Calculated properties

- polar o-phase (Pca21) HfO₂ (101) film with 8 layers of metal ions and vacuum on both sides, polar axis along c, 1×2 cell, F⁻ adsorption on the positive face and F-for-O substitution on the negative face, 3 of each per 73 Å² cell: PBEsol on r2SCAN+rVV10 geometries (remark: not checked against measurements) energy of the crystal that it was cut from relative to the bulk monoclinic (P21/c) phase 60.0 meV per cation, vacuum level at the polarization's positive face minus that at its negative face 1.13 eV
- polar o-phase (Pca21) Hf₀.₅Zr₀.₅O₂ (111) film with 3 layers of metal ions and vacuum on both sides, spontaneous polarization along c, Hf and Zr on alternating atomic planes, 2:1 F-for-O exchange, 4 O replaced per 45 Å² of each surface: LDA on r2SCAN+rVV10 geometries (remark: not checked against measurements) energy of the crystal that it was cut from relative to the bulk monoclinic (P21/c) phase 43.3 meV per cation
- a free-standing (011) film of 8 cation layers cut from polar orthorhombic (Pca21) ZrO2, polar axis c, with 3 × (O added as a peroxide) on each face per 38 Å² cell: PBEsol on r2SCAN+rVV10 geometries (remark: not checked against measurements) energy of the crystal that it was cut from relative to the bulk monoclinic (P21/c) phase 52.3 meV per cation, vacuum level at the polarization's positive face minus that at its negative face -0.74 eV